| compound | case | theory | remark | seg. energy w.r.t. mid-slab (favorable if negative) [eV per Gd] |
|---|---|---|---|---|
| a free-standing (001) film of 6 cation layers cut from polar orthorhombic (Pca21) ZrO2 | polar axis c, 1×2 cell, with 2 × (OH⁻ added on the positive face and H⁺ added on the negative face), doped with 2 Gd for Zr and 1 O vacancy per 53 Å² cell, dopants in the outermost cation layer at the polarization's negative face | r2SCAN on r2SCAN+rVV10 geometries | the same calculation in r2SCAN+rVV10 missed its lab check; includes a lasting rearrangement of the host; the doped film is only metastable with the dopants in the middle; includes a rearrangement of a face with the dopants in the middle | -0.250 |